Computed values

Q: What does DFT (PBEsol) give for Mo_2/Si(100)-(2×1) with each dimer capped by one OH and one H, all OH groups lying along one side of the row (most stable isomer identified, with any surface reaction) (remark: the same calculation in r2SCAN+rVV10 missed its lab check; may include a change of the surface itself; an atom lies within the surface; the lowest form lies wholly beneath the top layer; it reacts with the surface, and a lower structure may well be missing)?
A: The energy gain per atom on clustering of isolated adatoms (positive if clustering is favorable) is 0.25 eV, the E/atom above the bulk metal is 1.78 eV and the binding energy per atom relative to free atoms (positive = bound) is 5.34 eV.

Task: estimate the DFT (PBEsol) result for the TaC(100)-supported Re_4 cluster (bare support) (putative global minimum, unreacted with the surface) (remark: the same calculation in r2SCAN+rVV10 missed its lab check).
Answer: energy gain per atom on clustering of isolated adatoms (positive if clustering is favorable) 2.03 eV, single-atom removal energy, referenced to an isolated adatom on the surface 3.71 eV, E/atom above the bulk metal 1.69 eV, binding energy per atom relative to free atoms (positive = bound) 7.09 eV and binding energy relative to separate adsorbed clusters of 2 and 2 atoms (positive if bound) 3.72 eV

Task: estimate the DFT (PBEsol) result for Ir(111)-supported Mg2 cluster (putative global minimum, unreacted with the surface) (remark: the same calculation in r2SCAN+rVV10 missed its lab check).
Answer: energy gain per atom on clustering of isolated adatoms (positive if clustering is favorable) -0.10 eV, single-atom removal energy, referenced to an isolated adatom on the surface -0.21 eV, E/atom above the bulk metal -1.00 eV and binding energy per atom relative to free atoms (positive = bound) 2.71 eV

Task: estimate the DFT (PBEsol) result for monolayer MoSe<sub>2</sub> with an adsorbed Ta_6 cluster (putative global minimum, unreacted with the surface) (remark: the same calculation in r2SCAN+rVV10 missed its lab check; rests on an intact structure that is metastable against reacting with the surface).
Answer: energy gain per atom on clustering of isolated adatoms (positive if clustering is favorable) 3.43 eV, E/atom above the bulk metal 2.66 eV, binding energy per atom relative to free atoms (positive = bound) 6.27 eV, binding energy relative to separate adsorbed clusters of 4 and 2 atoms (positive if bound) 6.53 eV and binding energy relative to separate adsorbed clusters of 3 and 3 atoms (positive if bound) 5.61 eV

Task: estimate the RPBE result for a 3-atom Nb cluster on H-terminated Ru(0001), H in fcc sites at full monolayer coverage (putative global minimum, unreacted with the surface) (remark: the same calculation in r2SCAN+rVV10 missed its lab check; rests on an intact structure that is metastable against reacting with the surface).
Answer: energy gain per atom on clustering of isolated adatoms (positive if clustering is favorable) 0.06 eV, single-atom removal energy, referenced to an isolated adatom on the surface 0.55 eV, E/atom above the bulk metal 1.57 eV and binding energy per atom relative to free atoms (positive = bound) 4.82 eV

Task: estimate the DFT (PBEsol) result for a 3-atom In cluster on Mo(110), with half a layer of O in threefold hollows (2×1) (lowest form found, unreacted with the surface) (remark: the same calculation in r2SCAN+rVV10 missed its lab check).
Answer: energy gain per atom on clustering of isolated adatoms (positive if clustering is favorable) 0.10 eV, single-atom removal energy, referenced to an isolated adatom on the surface 0.14 eV and binding energy per atom relative to free atoms (positive = bound) 2.83 eV

Task: estimate the HSE06+D3(BJ)//r²SCAN+rVV10 result for Rh_6 on hydroxylated monoclinic HfO<sub>2</sub>(-111), terminal OH density 2.3 nm⁻², bridging OH density 2.3 nm⁻² (putative global minimum, unreacted with the surface) (remark: the same calculation in r2SCAN+rVV10 missed its lab check; may include a change of the surface itself).
Answer: energy gain per atom on clustering of isolated adatoms (positive if clustering is favorable) 0.59 eV

Task: estimate the DFT (PBEsol) result for Co5 cluster adsorbed on the clean (-111) surface of monoclinic ZrO<sub>2</sub> (putative global minimum, unreacted with the surface) (remark: the same calculation in r2SCAN+rVV10 missed its lab check; rests on an intact structure that is metastable against reacting with the surface).
Answer: energy gain per atom on clustering of isolated adatoms (positive if clustering is favorable) 1.80 eV and single-atom removal energy, referenced to an isolated adatom on the surface 2.44 eV

Q: What does rev-vdW-DF2 give for 2-atom W cluster on H-covered Ge(100)-(2×1), each dimer atom bearing one H (most stable isomer identified, with any surface reaction) (remark: the same calculation in r2SCAN+rVV10 missed its lab check; an atom lies within the surface; includes the cost of raising sunken adatoms to the surface; it reacts with the surface, and a lower structure may well be missing)?
A: The energy gain per atom on clustering of isolated adatoms (positive if clustering is favorable) is 0.41 eV.

Q: What does r²SCAN+rVV10 give for a 6-atom Zn cluster on β-Si3N4(10-10) with 4.5 NH2 and 4.5 NH per nm² (lowest form found, unreacted with the surface) (remark: this method missed its lab check; a lower structure may have been missed)?
A: The energy gain per atom on clustering of isolated adatoms (positive if clustering is favorable) is 0.44 eV, the single-atom removal energy, referenced to an isolated adatom on the surface is 0.50 eV, the E/atom above the bulk metal is 1.00 eV, the binding energy per atom relative to free atoms (positive = bound) is 0.68 eV, the binding energy relative to separate adsorbed clusters of 4 and 2 atoms (positive if bound) is 0.72 eV and the binding energy relative to separate adsorbed clusters of 3 and 3 atoms (positive if bound) is 1.08 eV.

Task: estimate the rev-vdW-DF2 result for Nb 6-atom cluster on α-cristobalite SiO<sub>2</sub>(101) with 4.9 F per square nanometre (putative global minimum, unreacted with the surface) (remark: the same calculation in r2SCAN+rVV10 missed its lab check; rests on an intact structure that is metastable against reacting with the surface).
Answer: energy gain per atom on clustering of isolated adatoms (positive if clustering is favorable) 4.31 eV, single-atom removal energy, referenced to an isolated adatom on the surface 5.33 eV, E/atom above the bulk metal 2.58 eV, binding energy relative to separate adsorbed clusters of 4 and 2 atoms (positive if bound) 5.59 eV and binding energy relative to separate adsorbed clusters of 3 and 3 atoms (positive if bound) 5.65 eV

Task: estimate the r²SCAN+rVV10 result for a 2-atom Mn cluster on TiN(111) terminated by a complete F layer at the positions of the next N layer (putative global minimum, unreacted with the surface) (remark: this method missed its lab check; an idealized termination).
Answer: energy gain per atom on clustering of isolated adatoms (positive if clustering is favorable) 0.65 eV, single-atom removal energy, referenced to an isolated adatom on the surface 1.31 eV and binding energy per atom relative to free atoms (positive = bound) 0.80 eV